Q: What does HSE06 hybrid DFT give for F₆Na₂NiPb in C2/m?
A: The maximum magnitude of the atomic-sphere moment μ(Ni) is 1.76 Bohr magnetons.

Task: estimate the r2SCAN meta-GGA result for Ag₇Mg₂Zn₂ in Imm2.
Answer: V/N 17 A^3/atom

Q: What does r²SCAN+rVV10 give for Ba₆Bi₃O₂ in I4/mmm?
A: The spectral reflectance R(λ) at 450 nm is 28 %, the spectral reflectance R(λ) at 550 nm is 26 %, the spectral reflectance R(λ) at 633 nm is 25 % and the spectral reflectance R(λ) at 650 nm is 24 %.

Q: What does r2SCAN meta-GGA give for KNa2PtO2 in Pnnm?
A: The hole eff. mass (c direction) is 4.5 m0 and the effective hole mass parallel to a is 34 m0.